Computed values

Q: What does transition-state theory on r²SCAN+rVV10 give for bis(ethylbenzene)molybdenum adsorbed on a full inhibitor layer of butylphosphonic acid (bound by BuPO3H2 → PC4H10O3* + ½ H2; 5.9 per nm²), less one molecule per cell, on bare (110) face of molybdenum (cell footprint 1.54 nm², gas pressure set to 10 Pa) (remark: not checked against measurements; the reference layer relaxed to a lower form; with estimated vibrations)?
A: The log10(θ) at adsorption-desorption equilibrium for the intact molecule, 250 °C, reactions ignored is -10.0.

Q: What does r²SCAN on r²SCAN+rVV10 geometries give for a surface N atom (bonded to 2 Si, and to Hf of the adsorbate; 1.4 Å below the adsorbate-free surface's top heavy atom) beside the adsorbed product of the step N-H* + HfCl4 → N-HfCl3* + HCl on β-Si$_3$N$_4$(0001) (6.0 NH$_2$/nm², 6.0 NH/nm²) (at a coverage of 0.67/nm²) (remark: the product may have lower forms)?
A: The ground-state q$_{Bader}$(N) is -2.12 e and the net Bader charge of the core-ionized nitrogen atom, core-hole charge included is -1.62 e.

Q: What does scalar-relativistic MP2 give for the sulfur–xenon neutral-atom pair in isolation (lowest electronic state found, unrestricted calculation) (remark: unlike r2SCAN's)?
A: The net number of unpaired electrons at 0.6 Å is 4.

Task: estimate the scalar-relativistic Hartree-Fock result for an isolated pair of neutral He and Hg atoms (lowest electronic state found, spin-unrestricted) (remark: unlike r2SCAN's).
Answer: net number of unpaired electrons at 0.45 Å 2, net number of unpaired electrons at 0.5 Å 2, net number of unpaired electrons at 0.6 Å 2, net number of unpaired electrons at 0.7 Å 2 and net number of unpaired electrons at 0.8 Å 2